DFT results

formula, symmetry, system, method, remark, formation energy E_f [eV]
Ga2TeS, Cm, "neutral Te-on-S antisite (site 3 of 3), 36-atom cell, from the pure elements", rVV10, -, 0.9
Zn₂AgBa, "R3̄m, No. 166", "neutral nitrogen interstitial, 32-atom cell, μ_i = μ_i(pure element)", r²SCAN, -, -0.5
SnAl₂Ag₉, "P4/mmm, No. 123", "neutral vacancy on the silver sublattice (site 3 of 4), 24-atom cell, μ_i = μ_i(pure element)", r²SCAN, -, 0.8
ScGe, Pnma, "neutral Ge interstitial, 32-atom cell, Sc-rich", HSE06, doubtful: it includes the strain energy of another functional's geometry, 5.2
InSc₅Y₂N₈, "C2/m, No. 12", "neutral vacancy on the scandium sublattice (site 3 of 3), 32-atom cell, μ_i = μ_i(pure element)", PBEsol, doubtful, 9.3
GaTi₄C₂, "Cmcm, No. 63", "neutral antisite gallium on the carbon sublattice, 42-atom cell, μ_i = μ_i(pure element)", r²SCAN, -, 4.0
Bi₃Ba₅O, "Fmmm, No. 69", "neutral vacancy on the bismuth sublattice (site 3 of 3), 36-atom cell, μ_i = μ_i(pure element)", r²SCAN+D3(BJ), -, 2.1
Al₃Ga₃InN₇, "R3m, No. 160", "neutral vacancy on the aluminum sublattice (site 1 of 3), 42-atom cell, μ_i = μ_i(pure element)", PET-OMat-S (machine-learned potential), -, 8.5
Y3Pt12Ga, P4/mmm, "neutral Pt vacancy (site 3 of 5), 32-atom cell, from the pure elements", PET-OMat-S (machine-learned potential), -, 1.7
Mg3Pd12Al, P4/mmm, "neutral Al-on-Mg antisite (site 2 of 2), 32-atom cell, from the pure elements", r²SCAN, -, -0.6
Al₃NiRu₂U₃, "P31m, No. 157", "neutral antisite ruthenium on the uranium sublattice, 27-atom cell, μ_i = μ_i(pure element)", MACE-MPA-0 (machine-learned potential), -, 0.6
CsVF3, Pm-3m, "neutral H interstitial, 30-atom cell, from the pure elements", r²SCAN+rVV10, -, 2.2